SiHCl3/H:4H-SiC(0001), with each top-layer Si bonded to a single H, 1.02 intact molecules per nm² by HSE06-D3//r2SCAN+rVV10 (remark: not checked against measurements) → adsorption energy, negative when adsorption is favourable -0.42 eV
SiH3CH3/Si-terminated TaSi2(10-12) with an F precoverage of 15.7 nm⁻², cell cross-section 1.53 nm^2 by r2SCAN+rVV10//rev-vdW-DF2 (remark: the same calculation in rev-vdW-DF2 missed its lab check on clean surfaces; the surface itself rearranges; the layer rearranges into a lower form than its reference; the layer has a lower arrangement that the search missed; the search may have missed a lower arrangement of the layer; may include a further rebuilding of the surface) → surface binding energy of the adsorbate, E_b (negative if bound) -0.48 eV
H2O2/Pt(111), clean surface, 0.94 intact molecules per nm² by vdW-DF2 (remark: the same calculation in r2SCAN+rVV10 missed its lab check; at best metastable, as a reacted form is lower in r2SCAN+rVV10) → adsorption energy, negative when adsorption is favourable -0.36 eV
ZrI4/D0_23-ZrAl3(110) (Al-terminated) by optB88-vdW//rev-vdW-DF2 (remark: the same calculation in rev-vdW-DF2 missed its lab check) → surface binding energy of the adsorbate, E_b (negative if bound) -2.72 eV, formation energy with Zr(s), HI(g) and H2(g) as reference states -8.06 eV
MeOH adsorbed on fluorinated α-Al2O3(1-102), with 8.2 terminal F and 8.2 bridging F per nm², 0.82 intact molecules per nm² by rev-vdW-DF2//r2SCAN+rVV10 (remark: not checked against measurements; the surface is metastable, as it has a lower form; a bond of the surface opens) → adsorption energy, negative when adsorption is favourable -1.99 eV
Ni(acac)2 adsorbed on Al/Ni-terminated NiAl(110) precovered with 3.0 C2H5 per nm², 1.64 nm² cell, acac: acetylacetonate by r2SCAN+rVV10//rev-vdW-DF2 (remark: the same calculation in rev-vdW-DF2 missed its lab check on clean surfaces) → surface binding energy of the adsorbate, E_b (negative if bound) -2.31 eV, change in E_ads with respect to the pristine surface (positive = less strongly bound) 0.04 eV
aniline adsorbed on Si(111), with one F on each top Si atom, 0.87 intact molecules per nm² by RPBE-D3//r2SCAN+rVV10 (remark: not checked against measurements; the gap nearly closes, so it's sensitive to the cell and method; an idealized termination) → adsorption energy, negative when adsorption is favourable -0.29 eV
CH3OH adsorbed on Mo(110) precovered with 1.7 C6H6 per nm², 1.75 nm² cell by RPBE//rev-vdW-DF2 (remark: the same calculation in rev-vdW-DF2 missed its lab check on clean surfaces) → surface binding energy of the adsorbate, E_b (negative if bound) 0.02 eV
CH3CH2OH adsorbed on Rh(111) precovered with 9.9 F per nm², 1.01 nm² cell by rev-vdW-DF2 (remark: this method missed its lab check on clean surfaces) → surface binding energy of the adsorbate, E_b (negative if bound) -1.68 eV, change in E_ads with respect to the pristine surface (positive = less strongly bound) -0.92 eV
Ti(N(CH3)2)4 adsorbed on Si-terminated C54-TiSi2(111) precovered with 5.5 I per nm², cell cross-section 1.82 nm^2 by rev-vdW-DF2 (remark: this method missed its lab check on clean surfaces) → surface binding energy of the adsorbate, E_b (negative if bound) -0.73 eV
SiH2Cl2 adsorbed on Si-terminated NiSi2(111) precovered with 8.7 Cl per nm², 1.15 nm² cell by RPBE//rev-vdW-DF2 (remark: the same calculation in rev-vdW-DF2 missed its lab check on clean surfaces; the surface itself rearranges) → surface binding energy of the adsorbate, E_b (negative if bound) 0.15 eV, change in E_ads with respect to the pristine surface (positive = less strongly bound) -0.04 eV
HI/Ir(111) with 3.1 acac nm⁻² preadsorbed, 1.61 nm² cell, acac: acetylacetonate by rev-vdW-DF2 (remark: this method missed its lab check on clean surfaces; the layer has a lower arrangement that the search missed; the search may have missed a lower arrangement of the layer) → surface binding energy of the adsorbate, E_b (negative if bound) -0.24 eV
Sn(NMe2)4 adsorbed on bare In0.5Ga0.5As(110), 0.51 intact molecules per nm² by ωB97M-V//r2SCAN+rVV10 (remark: the same calculation in r2SCAN+rVV10 missed its lab check; partly dissociated, with a bond stretched by over 18%; the alloy is an ordered stand-in) → adsorption energy, negative when adsorption is favourable -2.24 eV
Si2Cl6 adsorbate on the Si-terminated (011) surface of PtSi (axis setting b < a < c) precovered with 17.7 Pt atoms per nm², cell cross-section 1.58 nm^2 by rev-vdW-DF2 (remark: this method missed its lab check on clean surfaces) → surface binding energy of the adsorbate, E_b (negative if bound) -0.77 eV
RuCp2 adsorbed on GaN(0001), with H on three in four of the top Ga atoms, 0.95 intact molecules per nm² by RPBE-D3//r2SCAN+rVV10 (remark: not checked against measurements; the slab has an unscreened polarization field; a bond of the surface opens) → adsorption energy, negative when adsorption is favourable -0.70 eV
TiCpCl3 adsorbed on Al-terminated γ-TiAl(110) precovered with 7.3 CH3 per nm², cell cross-section 1.37 nm^2 by r2SCAN+rVV10//rev-vdW-DF2 (remark: the same calculation in rev-vdW-DF2 missed its lab check on clean surfaces; the surface itself rearranges; the energy of spin polarization is rev-vdW-DF2's; the layer rearranges into a lower form than its reference; the slab's lower magnetic state isn't used) → surface binding energy of the adsorbate, E_b (negative if bound) -0.94 eV, change in E_ads with respect to the pristine surface (positive = less strongly bound) -0.04 eV
MoBr4 on Si-terminated tetragonal MoSi2(112) in the presence of preadsorbed bromine (6.5 × 10¹⁴ atoms/cm²), cell cross-section 1.24 nm^2 by RPBE//rev-vdW-DF2 (remark: the same calculation in rev-vdW-DF2 missed its lab check on clean surfaces; the surface itself rearranges; the layer has a lower arrangement that the search missed) → surface binding energy of the adsorbate, E_b (negative if bound) 0.26 eV
SiF4 on the clean wurtzite ZnO(10-10) surface, 0.75 intact molecules per nm² by r2SCAN+rVV10 (remark: not checked against measurements) → adsorption energy, negative when adsorption is favourable -1.90 eV
GaMe3 adsorbed on Ge(100)-(2×1), with one SH and one H on each dimer, and every SH on the same side of the row, coverage 0.78 per nm², intact by r2SCAN+rVV10 (remark: not checked against measurements; at best metastable, as a reacted form is lower in r2SCAN+rVV10) → adsorption energy, negative when adsorption is favourable -0.64 eV
Al(CH2CHCH2)I2 adspecies on the Al termination of Ni2Al3(10-11) by optB88-vdW//rev-vdW-DF2 (remark: the same calculation in rev-vdW-DF2 missed its lab check) → surface binding energy of the adsorbate, E_b (negative if bound) -3.37 eV, E_form using solid Al and CH4, HI and H2 gases as references -2.16 eV
Ru(EtCp)(dmpd) adsorbed on Ru(0001) precovered with 7.5 CO per nm², 1.59 nm² cell, dmpd: 2,4-dimethylpentadienyl by RPBE//rev-vdW-DF2 (remark: the same calculation in rev-vdW-DF2 missed its lab check on clean surfaces) → surface binding energy of the adsorbate, E_b (negative if bound) 2.11 eV, change in E_ads with respect to the pristine surface (positive = less strongly bound) 1.48 eV
RuCl2(CO)3 adsorbed on Ru/Si-terminated CsCl-type RuSi(110) precovered with 5.1 Cl per nm², cell cross-section 0.97 nm^2 by r2SCAN+rVV10//rev-vdW-DF2 (remark: the same calculation in rev-vdW-DF2 missed its lab check on clean surfaces; the surface itself rearranges; an adsorbed state may be short-lived) → surface binding energy of the adsorbate, E_b (negative if bound) -2.04 eV, change in E_ads with respect to the pristine surface (positive = less strongly bound) 1.33 eV
SiH3CH3 adsorbed on Si-terminated Mo3Si(110) precovered with 8.9 Si per nm², 1.35 nm² cell by r2SCAN+rVV10//rev-vdW-DF2 (remark: the same calculation in rev-vdW-DF2 missed its lab check on clean surfaces) → surface binding energy of the adsorbate, E_b (negative if bound) -0.36 eV
Ni(iPr-dad)2 adsorbed on Ni/Si-terminated NiSi(111) precovered with 7.8 Ni per nm², 1.54 nm² cell, iPr-dad: 1,4-diisopropyl-1,4-diazabutadiene by optB88-vdW//rev-vdW-DF2 (remark: the same calculation in rev-vdW-DF2 missed its lab check on clean surfaces) → surface binding energy of the adsorbate, E_b (negative if bound) -3.08 eV